Computed values

At the GGA-PBEsol level, AgHg2GaS4 in I-42m shows a G_VRH of 18.31 GPa, an aggregate Young's modulus Y (VRH) of 50.26 GPa, a C11 of 81.25 GPa, a C12 of 59.14 GPa, a C13 of 58.24 GPa and a C33 of 77.21 GPa.
According to PET-OMat-S (machine-learned potential), Hf₃Zn₂In in P4/mmm, #123 has a G_VRH of 41.79 GPa, an aggregate Young's modulus Y (VRH) of 110.3 GPa, a C11 of 138.9 GPa, a C12 of 87.35 GPa, a C13 of 83.48 GPa and a C33 of 132.5 GPa.
At the SevenNet-l3i5 (machine-learned potential) level, MgHg₅Se₄Te₂ in P31m, #157 shows a G_VRH of 10.00 GPa, an aggregate Young's modulus Y (VRH) of 27.55 GPa, a C11 of 50.90 GPa, a C12 of 34.51 GPa, a C13 of 26.99 GPa and a C33 of 59.48 GPa.
At the PET-OMAD-S (machine-learned potential) level, molybdenum diboride (MoB₂) in Pmmn, #59 shows a G_VRH of 174.8 GPa, an aggregate Young's modulus Y (VRH) of 431.8 GPa, a Poisson's ratio νH in the Hill approximation of 0.235, a polycrystalline longitudinal sound velocity of 8.511 km s⁻¹, a polycrystalline transverse sound velocity of 5.010 km s⁻¹ and a θD^el of 784.9 K. When MoB2 (phase not stated) is measured, the Young's modulus is 569 GPa and the Debye temperature is 534 K (calorimetric, low temperature, acoustic modes only convention, low-temperature heat capacity).
At the MACE-MPA-0 (machine-learned potential) level, Ta2NbMo5 in C2/m shows a G_VRH of 92.52 GPa, an aggregate Young's modulus Y (VRH) of 249.8 GPa, a Poisson's ratio νH in the Hill approximation of 0.350, a polycrystalline longitudinal sound velocity of 5.852 km s⁻¹, a polycrystalline transverse sound velocity of 2.810 km s⁻¹ and a θD^el of 369.1 K.
At the PET-OMAD-S (machine-learned potential) level, Al₂CS in P4̄m2, #115 shows a G_VRH of 62.72 GPa, an aggregate Young's modulus Y (VRH) of 158.8 GPa, a C11 of 235.8 GPa, a C12 of 25.99 GPa, a C13 of 79.93 GPa and a C33 of 174.9 GPa.
According to PET-OMat-S (machine-learned potential), V₄Mn₅Os in Cmmm, #65 has a G_VRH of 102.3 GPa, an aggregate Young's modulus Y (VRH) of 259.8 GPa, a highest Gamma-point phonon wavenumber of the calculated cell of 310.8 cm-1, a ΔH_mix relative to V₂Mn₃ (I4/mmm) and V₂Os₃ (I4/mmm) of -15.79 meV atom⁻¹, a Poisson's ratio νH in the Hill approximation of 0.270 and a polycrystalline longitudinal sound velocity of 5.972 km s⁻¹.
According to MACE-MPA-0 (machine-learned potential), KLiCdS₂ in P2/c, #13 has a G_VRH of 7.32 GPa, an aggregate Young's modulus Y (VRH) of 18.60 GPa, a Poisson's ratio νH in the Hill approximation of 0.271, a polycrystalline longitudinal sound velocity of 2.948 km s⁻¹, a polycrystalline transverse sound velocity of 1.651 km s⁻¹ and a θD^el of 181.2 K.
At the GGA-PBEsol level, Ca₂InIO₆ in R3, #146 shows a G_VRH of 29.95 GPa, an aggregate Young's modulus Y (VRH) of 79.57 GPa, a C11 of 133.5 GPa, a C12 of 68.11 GPa and a C13 of 54.30 GPa.
According to PET-OMat-S (machine-learned potential), La₂RuGe in Amm2, #38 has a G_VRH of 22.50 GPa, an aggregate Young's modulus Y (VRH) of 60.40 GPa, a Poisson's ratio νH in the Hill approximation of 0.342, a polycrystalline longitudinal sound velocity of 3.583 km s⁻¹, a polycrystalline transverse sound velocity of 1.754 km s⁻¹ and a θD^el of 198.9 K.
According to PET-OMat-S (machine-learned potential), B₄P₂AsSb in P3m1, #156 has a G_VRH of 113.8 GPa, an aggregate Young's modulus Y (VRH) of 264.3 GPa, a C11 of 286.4 GPa, a C12 of 61.03 GPa, a C13 of 32.06 GPa and a C33 of 349.7 GPa.
At the GGA-PBEsol level, CaSnWO6 in P312 shows a G_VRH of 46.25 GPa, an aggregate Young's modulus Y (VRH) of 120.3 GPa, a C11 of 229.8 GPa, a C12 of 119.2 GPa and a C13 of 55.89 GPa.
At the GGA-PBEsol level, PRhF₆ in R3̄, #148 shows a G_VRH of 11.77 GPa, an aggregate Young's modulus Y (VRH) of 29.97 GPa, a C11 of 35.17 GPa, a C12 of 8.07 GPa, a C13 of 18.68 GPa and a C33 of 43.42 GPa.
At the PET-MAD-S 1.6 (machine-learned potential) level, Ti₄InSnC₂ in P6̄m2, #187 shows a G_VRH of 89.45 GPa, an aggregate Young's modulus Y (VRH) of 215.7 GPa, a C11 of 244.7 GPa, a C12 of 68.44 GPa, a C13 of 60.38 GPa and a C33 of 231.1 GPa.
According to PET-OMat-S (machine-learned potential), LaCo4Al3 in R-3m has a G_VRH of 33.33 GPa, an aggregate Young's modulus Y (VRH) of 90.31 GPa, a C11 of 200.7 GPa, a C12 of 94.56 GPa, a C13 of 57.60 GPa and a C33 of 139.6 GPa.
According to DFT-LDA, ZnHg₂SeTe₂ in P3m1, #156 has a G_VRH of 17.38 GPa, an aggregate Young's modulus Y (VRH) of 46.90 GPa, a C11 of 78.37 GPa, a C12 of 39.30 GPa, a C13 of 35.81 GPa and a C33 of 88.06 GPa.